r2SCAN+rVV10 predicts that KAl3As2S2 (I-4m2) has a V/N of 22.9 Å³ per atom.
r²SCAN predicts that IrNi₂Pt₅Si₈ (No. 8) (non-spin-polarized) has a V/N of 14.2 Å³ per atom.
r²SCAN gives a neutral oxygen monovacancy in delafossite copper scandium oxide (No. 166) (O-rich chemical potentials) an E_form of 5.67 eV.
r²SCAN predicts that OsP₄Si₂(010) surface (No. 8) has a γ_surf of 1.82 J m⁻².